[r²SCAN] Ta3Nb4W2 (space group C2/m): distance between nearest tungsten atoms = 2.77 Å, shortest Nb–W bond length = 2.79 Å, shortest Ta–W bond length = 2.79 Å, distance between nearest niobium atoms = 2.80 Å, shortest Ta–Nb bond length = 2.82 Å
[r2SCAN+rVV10] K2MgZr2S6 (space group C2/m, No. 12): shortest Zr–S bond length = 2.57 Å, shortest Mg–S bond length = 2.62 Å, shortest K–S bond length = 3.13 Å
[r²SCAN] Lu2CoGa3 (space group P-3m1): distance between nearest cobalt atoms = 2.40 Å, shortest Co–Ga bond length = 2.41 Å, shortest Lu–Co bond length = 2.83 Å, shortest Lu–Ga bond length = 2.89 Å
[r²SCAN] GaAlBi (space group P-1, No. 2): shortest Ga–Al bond length = 2.64 Å, shortest Ga–Bi bond length = 2.99 Å
[r²SCAN] Zr4SnGeC2 (space group P-6m2, No. 187): shortest Zr–C bond length = 2.31 Å, shortest Zr–Ge bond length = 2.88 Å, shortest Zr–Sn bond length = 3.10 Å
[r2SCAN+U+rVV10] K3Mn2Br5Cl2 (space group I4/mmm, No. 139): shortest Mn–Cl bond length = 2.44 Å, shortest Mn–Br bond length = 2.66 Å, shortest K–Cl bond length = 3.03 Å, shortest K–Br bond length = 3.40 Å
[r2SCAN+U] KCeMgBr6 (space group P-31c): shortest Mg–Br bond length = 2.70 Å, shortest Ce–Br bond length = 2.92 Å, shortest K–Br bond length = 3.30 Å
[r2SCAN+rVV10] C22H13F (space group P21): shortest C–H bond length = 1.08 Å, shortest C–F bond length = 1.35 Å, distance between nearest carbon atoms = 1.36 Å
[r2SCAN+rVV10] Cs4Ce3YSe8 (space group R-3m, No. 166): shortest Y–Se bond length = 2.92 Å, shortest Ce–Se bond length = 2.98 Å, shortest Cs–Se bond length = 3.58 Å
[r²SCAN] Ba2CaIn3Sn4 (space group P-4m2, No. 115): shortest In–Sn bond length = 2.92 Å, shortest Ca–Sn bond length = 3.14 Å, shortest Ba–In bond length = 3.81 Å
[r2SCAN+U] Ca2CuPo4O10Cl2 (space group P-1, No. 2): shortest Cu–O bond length = 1.92 Å, shortest Po–O bond length = 1.94 Å, shortest Ca–O bond length = 2.26 Å, shortest Cu–Cl bond length = 2.92 Å
[r²SCAN] calcium silicon nitride (space group Cmce, No. 64): shortest Si–N bond length = 1.71 Å, shortest Ca–N bond length = 2.34 Å
[r2SCAN+rVV10] Tl4Zr6CCl18 (space group C2/m, No. 12): shortest Zr–C bond length = 2.28 Å, shortest Zr–Cl bond length = 2.52 Å, shortest Tl–Cl bond length = 3.04 Å
[r²SCAN] Ca3Pd4P4 (space group Immm): distance between nearest phosphorus atoms = 2.26 Å, shortest Pd–P bond length = 2.34 Å, shortest Ca–Pd bond length = 3.06 Å, shortest Ca–P bond length = 3.09 Å
[r²SCAN] Sr2Pt3Al4Ge (space group P-4m2): shortest Pt–Al bond length = 2.53 Å, shortest Al–Ge bond length = 2.59 Å, shortest Sr–Al bond length = 3.32 Å
[r2SCAN+rVV10] Ca3GeBr8 (space group R-3m, No. 166): shortest Ge–Br bond length = 2.83 Å, shortest Ca–Br bond length = 2.88 Å
[r²SCAN] Ni2RuAl3 (space group P4/mmm, No. 123): shortest Ni–Al bond length = 2.49 Å, shortest Ru–Al bond length = 2.53 Å
[r²SCAN] diantimony tetroxide (space group Pnna, No. 52): shortest Sb–O bond length = 1.95 Å
[r2SCAN+rVV10] CH3NH3C4H5O6 (space group P1, No. 1): shortest H–O bond length = 0.98 Å, shortest H–N bond length = 1.02 Å, shortest C–H bond length = 1.09 Å, shortest C–O bond length = 1.23 Å
[r²SCAN] CoPd3 (space group Pm-3m): shortest Co–Pd bond length = 2.72 Å
[r²SCAN] Na2HoMoO4(PO4) (space group Ibca, No. 73): shortest P–O bond length = 1.53 Å, shortest Mo–O bond length = 1.75 Å, shortest Ho–O bond length = 2.26 Å, shortest Na–O bond length = 2.27 Å
[r2SCAN+rVV10] NiH3IO6·6H2O (space group Pc, No. 7): shortest H–O bond length = 0.98 Å, shortest I–O bond length = 1.81 Å, shortest Ni–O bond length = 2.01 Å
[r²SCAN] Pb2HgO2BrCl (space group Cm, No. 8): shortest Hg–O bond length = 2.04 Å, shortest Pb–O bond length = 2.35 Å, shortest Hg–Cl bond length = 3.08 Å, shortest Hg–Br bond length = 3.16 Å
[r²SCAN] Ti4Mo2Ga3C3 (space group C2/c, No. 15): shortest Mo–C bond length = 2.06 Å, shortest Ti–C bond length = 2.10 Å, shortest Mo–Ga bond length = 2.76 Å